Calculated properties

compound & symmetry & theory & result \\
\hline
LaCu$_9$Al$_2$ & I4$_1$/amd, tetragonal & DFT (r2SCAN) & resistivity times mean free path along worst axis 13.4 ×10⁻¹⁶ Ω m² \\
BaAg$_3$In$_4$ & P4/mmm, tetragonal & DFT (r2SCAN) & resistivity times mean free path along worst axis 29.6 ×10⁻¹⁶ Ω m² \\
Eu$_2$YbTaO$_6$ & C2/m, monoclinic & DFT (r2SCAN) & resistivity times mean free path along worst axis 153 ×10⁻¹⁶ Ω m²; spin polarisation of current 100 % \\
La$_2$YGa$_4$ & Immm, orthorhombic & DFT (r2SCAN) & resistivity times mean free path along worst axis 58.1 ×10⁻¹⁶ Ω m²; spin polarisation of current 20 % \\
K3SrAc2O6 & C2/m & DFT (r2SCAN) & resistivity times mean free path along worst axis 278 ×10⁻¹⁶ Ω m²; spin polarisation of current -100 % \\
Mg$_4$Ni$_3$Sn$_8$ & P-4m2, tetragonal & DFT (r2SCAN) & resistivity times mean free path along worst axis 26.3 ×10⁻¹⁶ Ω m² \\
Ba$_3$Y$_2$TcO$_9$ & P-3m1, trigonal & DFT (r2SCAN) & resistivity times mean free path along worst axis 955 ×10⁻¹⁶ Ω m²; spin polarisation of current 100 % \\
CrAu$_4$ & I4/m, tetragonal & DFT (r2SCAN) & resistivity times mean free path along worst axis 20.6 ×10⁻¹⁶ Ω m² \\
Cs$_2$PtHg & P-3m1, trigonal & DFT (r2SCAN) & resistivity times mean free path along worst axis 114 ×10⁻¹⁶ Ω m² \\
Mg2Ag3Zn4 & C2/m & DFT (r2SCAN) & resistivity times mean free path along worst axis 13.4 ×10⁻¹⁶ Ω m² \\
Fe$_3$PdP$_8$ & P2/m, monoclinic & DFT (r2SCAN) & resistivity times mean free path along worst axis 239 ×10⁻¹⁶ Ω m²; spin polarisation of current 53 % \\
CoIr$_6$Ga$_5$ & Immm, orthorhombic & DFT (r2SCAN) & resistivity times mean free path along worst axis 28.4 ×10⁻¹⁶ Ω m²; spin polarisation of current 31 % \\